Crystal & Case & Theory & Remark & Result \\
\hline
amorphous InGaZnO4 & Ga atom (neighbours O at 1.87, 1.88, 2.02, 2.03 and 2.09 Å; nearest metal In at 3.03 Å; 2.71 Å from the defect) at interstitial H (charge +1; as a hydroxyl; nearest metals In at 2.5 Å, In at 2.7 Å, In at 2.7 Å, Ga at 2.7 Å and Ga at 2.8 Å) & r²SCAN & such values missed their lab check; a learned potential made the glass & ⁷¹Ga C_Q -10.8 MHz; electric-field-gradient (EFG) asymmetry η 0.53 \\
non-crystalline In-Ga oxide of metal composition In:Ga = 3:1 & Ga atom (neighbours O at 1.80, 1.85, 1.88 and 1.89 Å; nearest metal In at 2.96 Å; 2.99 Å from the defect) at an O vacancy (charge +2; the missing O was bonded to 2 In and 1 Ga; nearest metals In at 2.4 Å, In at 2.5 Å, Ga at 3.0 Å, In at 3.2 Å and Ga at 3.4 Å) & r²SCAN & such values missed their lab check; a learned potential made the glass & ⁷¹Ga C_Q 29.0 MHz; electric-field-gradient (EFG) asymmetry η 0.48 \\
amorphous In-Ga-Zn oxide (In:Ga:Zn = 2:2:1) & Ga atom (bonded to 4 O at 1.79 to 1.87 Å), defect-free, quenched sample 4 & r²SCAN & such values missed their lab check; a learned potential made the glass; the sign means little, as η is near 1 & ⁷¹Ga C_Q 16.9 MHz; electric-field-gradient (EFG) asymmetry η 0.98 \\
non-crystalline In-Ga oxide of metal composition In:Ga = 1:1 & Ga atom (bonded to 4 O; 2.80 Å from the defect) at interstitial H (charge +1; as a hydroxyl; nearest metals In at 2.7 Å, Ga at 2.7 Å, In at 2.7 Å, Ga at 2.8 Å and In at 2.9 Å) & r²SCAN & such values missed their lab check; a learned potential made the glass; includes a lasting rearrangement of the glass & ⁷¹Ga C_Q 6.7 MHz; electric-field-gradient (EFG) asymmetry η 0.35 \\
amorphous In-Ga-Zn oxide (In:Ga:Zn = 1:2:1) & Ga atom (bonded to 4 O; 2.86 Å from the defect) at interstitial H (charge -1; as a hydroxyl; nearest metals In at 2.6 Å, Ga at 2.6 Å, In at 2.6 Å, Ga at 2.9 Å and Ga at 3.3 Å) & LAK on r2SCAN geometries & such values missed their lab check; a learned potential made the glass; metals trap two of the electrons, and in HSE06 such forms are almost never as stable as charge +1; includes a lasting rearrangement of the glass & ⁷¹Ga C_Q 8.2 MHz \\
amorphous In-Ga-Zn-O (In:Ga:Zn = 1:3:2) & Ga atom (bonded to 4 O at 1.82 to 1.87 Å), defect-free, quenched sample 5 & r2SCAN with semicore states & such values missed their lab check; a learned potential made the glass & ⁷¹Ga C_Q 16.6 MHz \\
amorphous Ga2O3 & Ga atom (bonded to 6 O; 2.55 Å from the defect) at interstitial H (charge -1; as a hydroxyl; nearest metals Ga at 2.3 Å, Ga at 2.5 Å, Ga at 2.6 Å, Ga at 2.9 Å and Ga at 3.2 Å) & r²SCAN & such values missed their lab check; a learned potential made the glass; metals trap two of the electrons, and in HSE06 such forms are almost never as stable as charge +1; includes a lasting rearrangement of the glass & ⁷¹Ga C_Q -9.6 MHz; electric-field-gradient (EFG) asymmetry η 0.07 \\
amorphous In-Ga-Zn-O (In:Ga:Zn = 3:1:2) & Ga atom (bonded to 5 O; 2.67 Å from the defect) at interstitial H (charge +1; as a hydroxyl; nearest metals In at 2.5 Å, Zn at 2.5 Å, Zn at 2.5 Å, Ga at 2.7 Å and Ga at 3.0 Å) & LAK on r2SCAN geometries & such values missed their lab check; a learned potential made the glass & ⁷¹Ga C_Q 23.7 MHz \\
amorphous Ga-Zn oxide (Ga:Zn = 5:1) & Ga atom (bonded to 5 O at 1.88 to 2.01 Å) (the lower in coupling of 2 such), defect-free, quenched sample 1 & r2SCAN with semicore states & such values missed their lab check; a learned potential made the glass & ⁷¹Ga C_Q -17.6 MHz \\
non-crystalline In-Ga oxide of metal composition In:Ga = 1:5 & Ga atom (bonded to 4 O; 2.38 Å from the defect) at interstitial H (charge -1; as H on metal; nearest metals Ga at 1.6 Å, Ga at 2.0 Å, Ga at 2.4 Å, In at 3.1 Å and Ga at 3.2 Å) & r²SCAN & such values missed their lab check; a learned potential made the glass; usually not the lowest form at this charge; the sign means little, as η is near 1 & ⁷¹Ga C_Q 18.2 MHz; electric-field-gradient (EFG) asymmetry η 0.96 \\
amorphous In-Ga-Zn-O (In:Ga:Zn = 4:2:3) & Ga atom (bonded to 4 O; to 5 O without the defect; 2.11 Å from the defect) at an O vacancy (charge +2; the missing O was bonded to 2 In, 1 Ga and 1 Zn; nearest metals Ga at 2.1 Å, In at 2.4 Å, In at 2.5 Å, Zn at 2.7 Å and In at 3.0 Å) & r²SCAN & such values missed their lab check; a learned potential made the glass & ⁷¹Ga C_Q 18.2 MHz; electric-field-gradient (EFG) asymmetry η 0.74 \\
amorphous In-Ga-Zn oxide (In:Ga:Zn = 2:1:1) & Ga atom (bonded to 4 O; 2.62 Å from the defect) at interstitial H (charge -1; as a hydroxyl; nearest metals Ga at 2.5 Å, Ga at 2.6 Å, In at 2.7 Å, In at 2.7 Å and In at 2.8 Å) & LAK on r2SCAN geometries & such values missed their lab check; a learned potential made the glass; metals trap two of the electrons, and in HSE06 such forms are almost never as stable as charge +1; includes a lasting rearrangement of the glass & ⁷¹Ga C_Q 11.5 MHz \\
amorphous In-Ga-Zn-O (In:Ga:Zn = 1:3:6) & Ga atom (bonded to 4 O; 3.53 Å from the defect) at an O vacancy (charge 0; the missing O was bonded to 1 In, 1 Ga and 2 Zn; nearest metals Ga at 1.7 Å, Zn at 1.7 Å, Zn at 1.9 Å, In at 2.8 Å and Ga at 3.5 Å) & HSE06 on r2SCAN geometries & such values missed their lab check; a learned potential made the glass & ⁷¹Ga C_Q 21.6 MHz \\
non-crystalline Ga-Zn oxide of metal composition Ga:Zn = 1:2 & Ga atom (bonded to 4 O; 3.45 Å from the defect) at interstitial H (charge -1; as H on metal; nearest metals Ga at 1.5 Å, Zn at 2.2 Å, Zn at 2.3 Å, Zn at 2.9 Å and Zn at 3.4 Å) & LAK on r2SCAN geometries & such values missed their lab check; a learned potential made the glass; usually not the lowest form at this charge & ⁷¹Ga C_Q 23.7 MHz \\
amorphous In-Ga-Zn-O (In:Ga:Zn = 2:3:1) & Ga atom (bonded to 5 O; 2.69 Å from the defect) at interstitial H (charge -1; as H on metal; nearest metals Zn at 1.6 Å, Ga at 2.6 Å, Ga at 2.7 Å, Ga at 3.1 Å and Ga at 3.1 Å) & LAK on r2SCAN geometries & such values missed their lab check; a learned potential made the glass; usually not the lowest form at this charge & ⁷¹Ga C_Q -17.8 MHz \\
non-crystalline In-Ga oxide of metal composition In:Ga = 1:2 & Ga atom (bonded to 5 O; to 4 O without the defect; 3.83 Å from the defect) at interstitial H (charge -1; as a hydroxyl; nearest metals Ga at 2.5 Å, In at 2.6 Å, Ga at 2.7 Å, In at 2.7 Å and In at 3.5 Å) & LAK on r2SCAN geometries & such values missed their lab check; a learned potential made the glass; metals trap two of the electrons, and in HSE06 such forms are almost never as stable as charge +1; includes a lasting rearrangement of the glass & ⁷¹Ga C_Q 11.5 MHz \\